DFT results

formula, space group, system, functional, remark, result, observed
PtCu, Pm3̄m, -, N12, "doubtful: the average over energy may be far from the value at the Fermi level itself, and can even change the other way", N(E) within ~0.4 eV of EF 1.164 states/eV per atom, -
MnCr2TeO8, Cmmm, "(100) surface, 9.5 Å film", MS0, not the ground state, N(E) within ~0.2 eV of EF 0.152 states/eV per atom; DOS spin polarization near EF 98.76 %; maximum site-projected spin moment 2.781 μ_B, -
Cr₂B, I4/mcm, "Mn_Cr center, site fraction 1/16", r²SCAN+rVV10, -, substitution energy E_sub 0.02 eV, -
USi2, I41/amd, "(100) surface, 5.8 Å film", BEEF-vdW, -, workfunction 3.89 eV, USi2 (phase not stated): work function = 3 eV (thermionic emission)
RuRhPt6, P4/mmm, "neutral Ru-on-Rh antisite, 32-atom cell", HSE, -, N(E) within ~0.4 eV of EF 1.035 states/eV per atom, -
hexagonal Pd2Ge, P-62m, -, PET-OMat-S (machine-learned potential), -, atomic volume 15.4 Å3/atom, -
pyrite PtN₂, -, "Cr_Pt center, site fraction 1/8", PET-OMat-S (machine-learned potential), -, substitution energy E_sub -1.11 eV, -
(110) La₂H₅ surface, I4₁/amd, 5.8 Å thick, DFT-LDA, -, N(E) within ~0.2 eV of EF 0.346 states/eV per atom, -
In2Ga2PAs3, Pm, "neutral F interstitial, 32-atom cell", r²SCAN, -, maximum host-atom displacement Δr_max 0.168 Å, -
BaScAsO₅, C2/c, "neutral V_O center (site 2 of 3), 32-site supercell, all Δμ = 0 relative to the elemental phases", r²SCAN, -, formation enthalpy 3.07 eV, -
ordered NaBr₀.₅Cl₀.₅, P4/mmm, -, rev-vdW-DF2, -, mixing energy relative to NaCl and NaBr in the Fm3̄m structure 12.52 meV/atom, -
D024 TiPd₃, P6₃/mmc, "Li_Pd center (site 2 of 2), site fraction 1/36", GGA-PBEsol, -, N(E) within ~0.4 eV of EF 0.550 states/eV per atom, -
W₃Ni₂N, P4₁32, "C_N center, site fraction 1/4", HSE, -, N(E) within ~0.4 eV of EF 0.467 states/eV per atom, -
Au₄AgCu₂Sn₅, P3m1, "Zn_Au center (site 2 of 4), site fraction 1/12", DFT-LDA, -, N(E) within ~0.4 eV of EF 0.391 states/eV per atom, -
(110) MoPt₅Cu₄ surface, P4/mmm, 5.8 Å thick, vdW-DF2, -, workfunction 5.53 eV, -
Ag₂GaGeTe₄, I4̄, "Al_Ga center, site fraction 1/4", r²SCAN+rVV10, -, N(E) within ~0.4 eV of EF 0.312 states/eV per atom, -
(100) BaMgBiH surface, P4/nmm, 7.1 Å thick, DFT-LDA, doubtful: it includes the strain energy of another functional's geometry, γ_surf 0.70 J m-2, -
CoPd₂, I4/mmm, -, PBEsol+DMFT, -, largest persistent d-electron local moment in the paramagnet 1.862 μ_B; largest instantaneous d-shell magnetic moment 1.993 μ_B, -
SrIrNiZn, R3m, -, HSEsol, -, N(E) within ~0.4 eV of EF 0.384 states/eV per atom, -
InSbSTe₂, Pm, -, PET-MAD-S 1.6+D3(BJ) (machine-learned potential), without LO-TO splitting, top zone-centre optical mode 260 cm^-1, -
Ca₂Al₂O₅, Ima2, "Ce_Ca center, site fraction 1/8", GGA-PBEsol, -, net spin magnetisation per cell 1.926 μ_B; maximum site-projected spin moment 0.995 μ_B, -
La₃YBiSb₃, Amm2, -, MVS, -, N(E) within ~0.4 eV of EF 0.083 states/eV per atom, -
Ca2NF, Fd-3m, "(001) surface, 9.9 Å film", GGA-PBEsol, -, ionization potential (IP) 2.96 eV, -
Y₃CuZn₂, P4/mmm, -, PET-OMAD-S (machine-learned potential), -, bulk modulus K 63 GPa, -
GeSi7, C2/m, "neutral Si interstitial, 48-atom cell, Ge-rich", GGA-PBEsol, doubtful, formation enthalpy 3.15 eV, -
Zr3Co2PtAl3, P-62m, "Rh substituting for Co, 1 in 6", optB88-vdW, doubtful: it includes the strain energy of another functional's geometry, substitution energy E_sub -0.85 eV, -
Mo₃Zn, Pm3̄n, "neutral V_Mo center, simulation box of 32 atoms", r²SCAN, -, N(E) within ~0.4 eV of EF 0.680 states/eV per atom, -
AuIn₈Bi₂, -, "film, in (100) orientation,, thickness ≈ 8 Å, indices referred to the ordered cell, Sn substituted for the outermost In", v2-sregTM, doubtful, N(E) within ~0.2 eV of EF 0.697 states/eV per atom, -
HfZrC, P3m1, "(11-20) surface, 4.9 Å film", r²SCAN, -, workfunction 3.20 eV, -
TaO2, P21/c, "(001) surface, 5.1 Å film", r²SCAN, -, γ_surf 1.09 J m-2, -
Ba₂VS₄, P2₁/m, -, PET-OMat-S (machine-learned potential), -, E_form -1.60 eV per atom, -
ordered Hf₀.₂₅Zr₀.₇₅SeH₂, R3m, -, HSE, -, atomic volume 12.1 Å3/atom, -